Within PBEsol, RuCuAl2 (space group Cmmm) is found to have an a of 5.717 Å, a unit cell dimension b of 24.04 Å, a c-axis length of 3.037 Å, a ρ of 6.958 g/cm3, an average nearest-neighbour interatomic distance of 2.553 Å and a minimum first-shell distance around Ru of 2.536 Å.